Simulation summary

| Compound | Symmetry | System | Theory | Remark | Result |
|---|---|---|---|---|---|
| 4H-SiC | P63mc | F on C's site next to interstitial F, 4H polytype, charge +1, spin 1/2, on the quasi-cubic site of C, about C1 symmetry, nucleus: F with 2 Si at 1.76 to 1.80 Å, part of the defect, 2.95 Å from the atom with the most spin | PBEsol on HSE06 geometries | probably depends on the cell's size; in a test radical the isotropic part was over 25% off the all-electron value | isotropic ¹⁹F hyperfine coupling a 843 MHz; axial ¹⁹F hyperfine coupling b (A∥ = a + 2b) -4.97 MHz |
| monoclinic ZrO2 | - | F_O–H_i, charge +1, spin 1/2, on the O site with 3 Zr at a mean 2.09 Å, about C1 symmetry, nucleus: F with 3 Zr at 2.21 to 2.29 Å, 1 H at 2.31 Å and 1 O at 2.49 Å, part of the defect, 2.23 Å from the atom with the most spin | DD-PBE0 on HSE06 geometries | this charge is never the stable one | isotropic ¹⁹F hyperfine coupling a -1.26 MHz; axial ¹⁹F hyperfine coupling b (A∥ = a + 2b) 4.06 MHz; net spin on the atom (in its Voronoi cell) 0.009 electrons |
| InGaZnO4 | P2/m | F_i–H_i, Ga and Zn ordered in rows, charge +1, spin 1/2, about C1 symmetry, nucleus: F with 2 Zn at 1.96 to 1.99 Å, 1 Ga at 2.02 Å and 1 H at 2.08 Å, part of the defect, 4.31 Å from the atom with the most spin | DD-PBE0 on HSE06 geometries | a lower, rearranged state exists | isotropic ¹⁹F hyperfine coupling a 32.3 MHz; axial ¹⁹F hyperfine coupling b (A∥ = a + 2b) 27.2 MHz; net spin on the atom (in its Voronoi cell) 0.012 electrons |
| wurtzite GaN | - | F_i–H_i, charge +1, spin 1/2, about C1 symmetry, nucleus: F with 2 Ga at 1.88 to 1.91 Å and 1 N at 2.07 Å, part of the defect, 2.07 Å from the atom with the most spin | PBEsol on HSE06 geometries | a lower, rearranged state exists; in a test radical the isotropic part was over 25% off the all-electron value | isotropic ¹⁹F hyperfine coupling a 442 MHz; axial ¹⁹F hyperfine coupling b (A∥ = a + 2b) 196 MHz |